First-principles data

With r2SCAN meta-GGA, we obtain for Ga5AlPNAs4 (Cm) a mixing enthalpy with respect to Cm Ga₅AlN₂As₄ and Cm Ga₅AlP₂As₄ of 22.76 meV/atom.